Nb₃Fe [No. 225] by GGA-PBEsol (remark: without LO-TO splitting) -> highest zone-center phonon frequency 236 cm-1
ScPtPdIn [No. 216], (111)-plane biaxial strain: -1.2% by GGA-PBEsol (remark: without LO-TO splitting) -> highest zone-center phonon frequency 229 cm-1